DFT results

According to r²SCAN, MgZnO2, Pmc2₁ phase, with 6.25% of Zn replaced by Sb (1.3 × 10^21 cm^-3) (ordered alloy, periodic array of neutral dopants, at the undoped r2SCAN lattice, site symmetry m) (remark: not checked against measurements; another form is close in energy, and other methods may prefer it) has a mean nearest-neighbor distance of Sb of 2.188 Å, a shortest nearest-neighbor distance of Sb of 2.028 Å, a longest nearest-neighbor distance of Sb of 2.660 Å, a displacement of Sb from the lattice site of 0.11 Å, a mean nearest-neighbor distance of the replaced atom in the undoped host of 1.982 Å and a mean linear lattice strain if the cell were freed of 0.606 %.